DFT results

rev-vdW-DF2 predicts that CoNiHg2 (P4/mmm) has a total magnetic moment per atom of 0.20 μB/atom.
r²SCAN+rVV10 gives Sr2Mn2OTe2F2 (I4/mmm) (-1.5% [110] uniaxial strain, lateral dimensions fixed) a total magnetic moment per atom of 0.00 μB/atom.